Task: estimate the r²SCAN result for NbTe2Br6 [P-1].
Answer: net magnetic moment 0.0 μB/atom

Q: What does r²SCAN give for cubic CaZrF6 [Fm-3m]?
A: The net magnetic moment is 0.0 μB/atom.

Task: estimate the r²SCAN result for SrAc₂S₄ [I4̄2d].
Answer: net magnetic moment 0.0 μB/atom

Task: estimate the r²SCAN result for ZrCo4Si2 [P42/mnm].
Answer: net magnetic moment 0.8 μB/atom

Q: What does r²SCAN give for Mg₅Ir₂Pt [I4/mcm]?
A: The net magnetic moment is 0.0 μB/atom.

Q: What does GGA-PBE give for LiTiPd2Sb2 [I-42d]?
A: The net magnetic moment is 0.0 μB/atom.

Task: estimate the HSE result for CdGeP₂ chalcopyrite.
Answer: net magnetic moment 0.0 μB/atom

Q: What does r²SCAN give for Mn₃FeC₂ [Pm]?
A: The net magnetic moment is 1.6 μB/atom.

Task: estimate the r²SCAN result for Fe2NiIrPt [R3m].
Answer: net magnetic moment 1.7 μB/atom

Q: What does r²SCAN give for RbCuMoS4 [I-4]?
A: The net magnetic moment is 0.0 μB/atom.

Q: What does r²SCAN give for NaCuV₂O₆ [R3]?
A: The net magnetic moment is 0.0 μB/atom.

Q: What does r2SCAN+U give for NiCrVO₇ [P1] (remark: the magnetic order is undecided)?
A: The net magnetic moment is 0.1 μB/atom.

Q: What does r2SCAN+rVV10 give for PdBr₂Cl [Immm]?
A: The net magnetic moment is 0.0 μB/atom.

Q: What does r²SCAN give for CsK₂AuO₂ [Pnnm]?
A: The net magnetic moment is 0.0 μB/atom.

Task: estimate the r²SCAN result for MnZnAs [P2₁/m].
Answer: net magnetic moment 0.0 μB/atom

Task: estimate the r²SCAN result for Rh₂CuZn₄Sn [R3m].
Answer: net magnetic moment 0.0 μB/atom